CrAmCmHfO6 in F-43m by r2SCAN+U → ΔHf -3.2 eV per atom
HfZr3Sb2As2 in P3m1 by DFT-r2SCAN → ΔHf -1.1 eV per atom
MnFe2 in C2/m by DFT-r2SCAN → ΔHf 0.1 eV per atom
NaZr2V3O12 in R-3c by DFT-r2SCAN → ΔHf -2.9 eV per atom